First-principles data

crystal	system	functional	remark	vibrational frequency in the harmonic approximation [1/cm]
α-cristobalite SiO2(101) slab bearing 4.9 single silanols (≡Si-OH) per square nanometer of surface	band of the symmetric O-C stretch of CH bonded to two O (mixed with the bend of CH bonded to two O; one mode per cell) at the reacting site after the step O-HfCl3* + HCOOH → O-HfCl2(O2CH)* + HCl (earlier: HfCl4 binds at O-H and loses Cl as HCl), cell area 1.6 nm²	GGA-PBEsol	such values missed their lab check in r2SCAN+rVV10; another conformer than in r2SCAN+rVV10; the product may have lower forms	1354